Simulation summary

Crystal, Space group, Case, Functional, Remark, Substitution energy [eV]
cubic CuRh2Ge, "Fm-3m, #225", "Ir at the Rh position (Ir_Rh), site fraction 1/16", HSE06, -, 0.70
orthorhombic Pt5Rh6Ta, "Cmmm, #65", "Au at the Pt position (Au_Pt) (site 2 of 3), site fraction 1/15", r2SCAN+SOC, doubtful: it includes the strain energy of another functional's geometry, 0.81
orthorhombic Ti2CaO4, "Cmcm, #63", "Bi at the Ca position (Bi_Ca), site fraction 1/6", LDA, doubtful: it includes the strain energy of another functional's geometry, 7.18
monoclinic Co7Y3Si2, "C2/m, #12", "Ga at the Si position (Ga_Si), site fraction 1/6", r2SCAN+rVV10, doubtful: it includes the strain energy of another functional's geometry, 0.68
monoclinic In5Ag4, "C2/m, #12", "Ga at the In position (Ga_In) (10-fold site), site fraction 1/15", PET-OMAD-S (machine-learned potential), -, 0.03
zinc-blende InAs, F-43m, "Hf substituting for In, 1 in 27", LDA, doubtful: it includes the strain energy of another functional's geometry, 0.32
Mo3Al2C, P4132, "Tl substituting for Al, 1 in 8", WC, doubtful: it includes the strain energy of another functional's geometry, 1.82
orthorhombic Li2NaAsO4, "Pmn21, #31", "Cl at the O position (Cl_O) (site 2 of 3), site fraction 1/16", HSE06, -, 3.11